| Crystal | Space group | System | Functional | Remark | Result |
|---|---|---|---|---|---|
| K2GeF6 | P-3m1 | -1.2% biaxial strain in the (0001) plane | vdW-DF-cx | - | energy relative to the unstrained cell 1.028 meV/atom; mean in-plane stress, positive in tension -0.970 GPa |
| ZnGaAsS | R3m | +0.8% biaxial strain in the (0001) plane | r2SCAN+D3(BJ)-ATM | - | energy relative to the unstrained cell 1.425 meV/atom; mean in-plane stress, positive in tension 1.332 GPa |
| Cd5Mg2Te7 | R3m, No. 160 | ε_biax = +1.5% in the (0001) plane | PET-MAD-S 1.6 (machine-learned potential) | - | energy relative to the unstrained cell 2.871 meV/atom; mean in-plane stress, positive in tension 0.901 GPa |
| In2Pd2AgAu | P3m1, No. 156 | ε_biax = +1% in the (0001) plane | DFT-PBEsol | doubtful | energy relative to the unstrained cell 2.852 meV/atom |
| vacancy-ordered double perovskite Rb2SeBr6 | - | +1.2% [111] uniaxial strain | DFT (r2SCAN) | - | energy relative to the unstrained cell 0.292 meV/atom; uniaxial stress, positive in tension 0.267 GPa |
| Ga3PAsSb | P3m1 | -1% uniaxial strain along [0001] | DFT (r2SCAN) | - | energy relative to the unstrained cell 1.043 meV/atom; uniaxial stress, positive in tension -1.355 GPa |
| InBPSb | P3m1, No. 156 | -2.4% [1-100] uniaxial strain | DFT (r2SCAN) | - | energy relative to the unstrained cell 5.538 meV/atom; uniaxial stress, positive in tension -3.325 GPa |
| ordered Hf0.25Ti0.75O2 | Immm, No. 71 | +1.6% [100] uniaxial strain | PET-MAD-S 1.6 (machine-learned potential) | - | energy relative to the unstrained cell 3.164 meV/atom; uniaxial stress, positive in tension 5.784 GPa |